Crystal  Symmetry  Case  Method  Calculated band gap E_g [eV]
AgGaSc (100)  #71  8.9 Å film  r2SCAN+D3(BJ)-ATM  0.00
Ba2LaNbO6  #12  -  HSE06  4.63